Simulation summary

Calculations on RuPt8 (I4/mmm) with PET-OMAD-S (machine-learned potential) yield a c44 of 99.43 GPa, a νH of 0.370, a longitudinal wave velocity of the polycrystalline aggregate of 4.291 km s⁻¹, a vt (polycrystal) of 1.948 km s⁻¹ and a θD from the mean sound velocity of 266.3 K.
With PBEsol, we obtain for a neutral Al vacancy (site 4 of 4) in InGaAl4As6 (P3m1) (supercell size: 48 atoms) (remark: doubtful: the moment doesn't fit the electron count, so bands are partly filled on this k-mesh) a total spin magnetic moment of the cell of 0.783 μB and a maximum site-projected spin moment of 0.118 μB.
Calculations on a P atom occupying a Te lattice site (site 2 of 2) in RbTe (P-62m) (site fraction 1/18) with r2SCAN (remark: doubtful: the cells may differ in a second way, such as a distortion that only some of them made, so their differences needn't come from the stated change) yield a lattice constant c of 6.505 angstrom and a volumetric strain based on volume per atom of -1.817 %.
With r2SCAN, we obtain for PtAg4 (I4/m) a volume per atom of 16.8 A^3/atom.
Calculations on Ag2Hg6BiSbO12 (R-3) with SevenNet-l3i5+D3(BJ) (machine-learned potential) yield a volume per atom of 15.9 A^3/atom.
With r2SCAN+D3(BJ)-ATM, we obtain for a neutral W vacancy in MgZn2WO6 (R3) (40 atoms per supercell, pure elements as reference) an energy of formation of 17.20 eV.
With PBEsol, we obtain for a neutral O vacancy in FeCuO3 (R-3) (40 atoms per supercell, pure elements as reference) (remark: not the ground state) an energy of formation of 2.43 eV.
Calculations on a Mg atom occupying an Al lattice site (site 1 of 2) in Ga3Al2N4P (Cm) (site fraction 1/6) with LDA (remark: doubtful) yield a total spin magnetic moment of the cell of 0.000 μB and a maximum site-projected spin moment of 0.000 μB.